First-principles data

Formula & Space group & System & Functional & Remark & Result \\
\hline
cubic Zn4SeS3 & P-43m & Mo atom occupying a Zn lattice site, an ordered alloy & HSE06 & - & Mo–S nearest-neighbour bond length for charge +2 2.31 angstrom; displacement of Mo from the lattice site in charge state +2 0.04 angstrom; Mo–S nearest-neighbour bond length for charge +1 2.37 angstrom; displacement of Mo from the lattice site in charge state +1 0.20 angstrom; Mo–S nearest-neighbour bond length for charge 0 2.41 angstrom; displacement of Mo from the lattice site in charge state 0 0.27 angstrom \\
aqueous cleavage of the Si-As bond of SiF3-AsH2 (a cluster model of arsenic-doped silicon) by water & - & 3 further explicit waters, in pure water, associative path & r²SCAN-D4/SMD//B3LYP-D4 & this method missed its lab check & ΔG‡ at 25 °C (maximum rise in G from the reactants or any prior minimum) 36.6 kJ/mol; log10 of the per-bond transition state theory rate in s⁻¹ at 25 °C in pure H2O 6.4 \\
4H-SiC & - & Cl–P defect pair (Cl_C–P_Si), 4H polytype, charge +1, spin 1/2, on the hexagonal site of C and the hexagonal site of Si, about Cs symmetry, nucleus: Si with 4 C at 1.89 to 1.90 Å, 2.65 Å from the atom with the most spin & r²SCAN on HSE06 geometries & the isotropic part lacks core polarization & ²⁹Si a_iso 2.18 MHz; axial spin-dipolar term b of the ²⁹Si A-tensor (A∥ = a_iso + 2b) -1.32 MHz \\
wurtzite GaN with Sr on 4.17% of the cation sites and Zr on 4.17% of the cation sites & - & stress-free, one quasi-random Ga44Sr2Zr2N48 cell, uniform polarization reversal through the layered hexagonal structure & PBEsol & the same calculation in r2SCAN+rVV10 missed its lab check; real films switch at far lower fields & homogeneous-switching coercive field from the path's steepest slope, forward 35.1 MV/cm; intrinsic E_c from the steepest slope of the path (backward) 34.0 MV/cm \\
amorphous oxide with a metal composition of In:Ga:Zn = 5:1:6 & - & In atom (bonded to 5 O; to 6 O without the defect; 3.36 Å from the defect) at interstitial H (charge -1; as a hydroxyl; nearest metals Ga at 2.4 Å, In at 2.5 Å, Ga at 2.5 Å, Zn at 2.6 Å and Zn at 2.6 Å) & HSE06 on r²SCAN geometries & such values missed their lab check, which had only other elements; a learned potential made the glass; it may ionize in a larger cell; metals trap two of the electrons, and in HSE06 such forms are almost never as stable as charge +1; includes a lasting rearrangement of the glass & quadrupole coupling constant C_Q of ¹¹⁵In 190 MHz \\
cubic Pt & Fm-3m & surface step with line direction [010] on the (100) plane, unreconstructed, one layer high, from the vicinal (301) surface with terraces 5.9 Å wide & PBEsol & such dipoles came out smaller than the few measured ones & step-induced dipole moment μ per edge repeat (μ > 0 lowers the work function) 0.177 D \\
α-cristobalite SiO2(101) with 4.9 single silanols per nm² & - & band of the Si-O stretch of O bonded to Hf and Si (mixed with the Hf-O stretch of O bonded to Hf and Si; one mode per cell) at the reacting site before the step Hf-O-H* + Zr(NMe2)4 → Hf-O-Zr(NMe2)3* + HNMe2 (earlier: HfCl4 binds at O-H and loses Cl as HCl, then H2O replaces the grafted group's Cl with OH, releasing HCl (three times)), 1.6 nm² cell & r²SCAN+rVV10 & such values missed their lab check in r2SCAN+rVV10 & band position (harmonic approximation) 1051 cm^-1; harmonic wavenumber after deuteration (H → D) 1045 cm^-1 \\
cubic Cu & Fm-3m & interstitial H paired with Zn substituting for Cu, 108-site supercell & r2SCAN & - & distance between the zinc and hydrogen atoms in the most energetically favorable arrangement found 3.10 angstrom \\
cubic InP & F-43m & In primary knock-on atom (PKA), bonded to 4 P, 144-atom cell at 0 K, kicked about 3° off [111], 3° from pointing at a bonded neighbour, on a line that passes 0.1 Å from the P atom 2.5 Å ahead, one trajectory after a recoil of 11.9 eV & PBEsol on r²SCAN geometries & not checked against measurements & E_stored (relaxed defect configuration) 6.54 eV \\
monolayer In2Te3 in the α-In2Se3 structure & - & uniform polarization reversal at fixed lattice & PBEsol & not checked against measurements; the gap closes away from the polar form, so it's sensitive to the k-mesh & polarization reversal barrier 46.54 meV per 5-atom cell \\
α-Al2O3 & R-3c & Co atom occupying an Al lattice site, net spin 1 μB at charge +1 and 0 μB at charge 0 & DD-r²SCAN & a lower electronic state was found; such values missed their lab check & PL band width W(0 K) for electron capture by the +1 state 0.71 eV; PL band width W(0 K) for hole capture by the 0 state 0.68 eV \\
Ru(0001), with a quarter layer of O in hcp hollows (2×2) & - & Cl atom (bonded to Ga, and to Ru of the surface) of intact adsorbed GaCl3, coverage 0.99 per nm² & PBEsol ΔSCF on r²SCAN+rVV10 geometries & its lab check passed, but had no case like this; at best metastable, as a reacted form is lower & Cl 2p3/2 core-level binding energy relative to E_F (calibrated against one experimental peak) 198.80 eV \\